{"formula": "rhombohedral Al4C3", "xc": "PBE+D3(BJ)", "calculated bandgap [eV]": 1.27, "expt.": "band gap 3.0 eV (approximate value)"}
{"formula": "Al3SnTiZr3", "sg": "Pm, no. 6", "case": "with the lattice vectors of Zr3TiGaAl3", "xc": "PW91", "remark": "doubtful", "density of states at the Fermi level [states/eV per atom]": 0.592}